| Crystal | Symmetry | System | Functional | Remark | Result |
|---|---|---|---|---|---|
| cubic boron arsenide | F-43m, cubic | fluorine dopant on an arsenic site, charge +1, 1 unpaired electron, F relaxed off the site | r2SCAN meta-GGA | - | distance of the fluorine atom from its nominal lattice position 0.67 angstrom |
| gaseous AlMe3(SMe2)⁻ | - | doublet, in loosely held pieces, anion of: (dimethyl sulfide)trimethylaluminium | ωB97X-D3(BJ) | - | zero point energy (ZPE) 4.791 eV |
| dissociative electron ionisation of isolated YCl3(OH2) (products: YCl3, H2O⁺, 2 e⁻) | - | - | ωB97M-V//ωB97X-D3(BJ) | not checked against measurements | thermochemical threshold Eth(0 K) 13.66 eV |
| Al(iPr-amd)(C2H5)2 on the Al/Ni-terminated NiAl(110) surface | - | iPr-amd: N,N'-diisopropylacetamidinate | optB88-vdW//rev-vdW-DF2 | the same calculation in rev-vdW-DF2 missed its lab check | adsorption energy (negative values indicate binding) -1.15 eV; ΔE_form (ref. Al(s), CH4(g), NH3(g), H2(g)) 6.71 eV |
| gas-phase dissociation BH3(thf)⁺ → BH3 + THF⁺ | - | thf: tetrahydrofuran | ωB97M-V//ωB97X-D3(BJ) | not checked against measurements | reaction energy for dissociation at 0 K 1.52 eV |
| Co at the Σ9 (114)[1-10] symmetric tilt grain boundary in fcc Cu | - | substituting for Cu, 3.69 solute atoms per nm² | r2SCAN meta-GGA | a lower structure may exist; the solute's site lies off the boundary plane | minimum Co–Co separation 2.53 angstrom; nearest-neighbor Co-Cu distance (shortest) 2.60 angstrom; QTAIM (Bader) atomic charge of the Co solute 0.20 e; grain boundary expansion relative to the clean boundary, measured along the boundary normal 0.02 angstrom; local magnetic moment on the Co solute 1.91 μ_B |
| α-In2Se3-structured In2S3 single layer | - | in a form with sixfold metals and the middle anion centred (AbCaB), on the polar form's lattice | r2SCAN+rVV10 | not checked against measurements | energy relative to the polar phase 16.70 meV per 5-atom cell |
| short-circuited W(110)/Hf0.5Zr0.5O2(001)/W(110) capacitor with a polar Pca2_1 film | - | 8 cation planes thick, ordered alloy, bcc W strained to fit the film, abrupt single-domain model, polarization counted from cubic fluorite, with 1/2 O removed and 1/2 N added for each outermost cation at its top interface, polarized away from the top interface | LDA on r2SCAN+rVV10 geometries | not checked against measurements | top-contact Schottky barrier for electrons minus that of the stoichiometric contact 0.03 eV |
| (111) face of TiN with a full O adlayer, one-third H-capped, occupying the positions of the missing next N layer | - | F atom (in HF, which has no bond to the surface; bonded to H; donating an H bond to O) of reacted ClF3 (split into Cl (on Ti), 2 × F (on Ti) and HF (with H from the slab, with no bond to the surface)), coverage 1.08 per nm² | r2SCAN ΔSCF on r2SCAN+rVV10 geometries | not checked against measurements; an idealized termination; other products may be lower | chemical shift ΔEb of the F 1s photoelectron line against its mean position for the different Cl-bonded F atoms in ClF3 vapour, on adding the substrate's work function before adsorption -4.13 eV; initial-state part of the F 1s shift (relative to F bonded to Cl in gaseous ClF3, the mean over its unlike such atoms, after adding the adsorbate-free surface's work function) -4.10 eV; final-state (screening) part of the F 1s shift (relative to F bonded to Cl in gaseous ClF3, the mean over its unlike such atoms, after adding the adsorbate-free surface's work function) -0.03 eV |
| fluorinated α-phase Al2O3(0001) with 15.3 F per square nanometre | - | reaction Al* + 3 F* + 3 Si(CH3)3(OCH3)(g) → Al vacancy + Al(OCH3)3(g) + 3 SiF(CH3)3(g) at a top Al atom (originally bonded to 3 O and 3 F), 1.37 nm² cell | r2SCAN+rVV10 | this method missed its lab check on which materials etch | overall reaction energy, normalized per atom removed 4.78 eV |
| amorphous WO3 with 4.1 × 10¹⁴ OH/cm² (model of W native oxide) | - | reaction [C4H9S]* + MoCl5 → Cl* + [C4H9S]MoCl4 at a full inhibitor layer of butanethiol (bound by BuSH + OH* → C4H9S* + H2O; 4.1 per nm²), less one molecule per cell,, 1.46 nm² cell | HSE06-D3(BJ)//r2SCAN+rVV10 | not checked against measurements; from a constrained structure, not a true saddle; one patch of a glass that a learned potential made | TS energy relative to separated reactants -0.35 eV; ETS − EIS, with the adsorbed state as initial state (IS) 1.18 eV |
| PhEt adsorbed on Mo(110) | - | PhEt: ethylbenzene | rev-vdW-DF2 | this method missed its lab check | adsorption energy (negative values indicate binding) -2.65 eV; ΔE_form (ref. CH4(g) and H2(g)) 4.85 eV |